DFT results

According to hybrid DFT (HSE06), the (100) surface of BeCu2Br4 (I-42m) (5.6 Å film) has a calculated smallest direct gap of 4.139 eV.